When tetragonal CsK$_5$Mg$_6$F$_{18}$ [P4/mmm] is calculated with r²SCAN+rVV10, the G is 51 GPa and the Young modulus is 127 GPa.
When triclinic LiHgSi$_3$B$_3$O$_{12}$ [P$\bar{1}$] is calculated with r²SCAN, the G is 53 GPa and the Young modulus is 133 GPa.
We ran PBEsol on trigonal CsLuSc$_2$Zr$_2$N$_6$ [P$\bar{3}$m1] and found that its G is 99 GPa and its Young modulus is 246 GPa.
We ran r²SCAN on tetragonal TaWS [P4/nmm] and found that its G is 52 GPa and its Young modulus is 127 GPa.